Calculated properties

At the HSE06 level, B7 Cs1 Li4 Na2 O14 (P-1) shows a calculated band gap of 6.58 eV.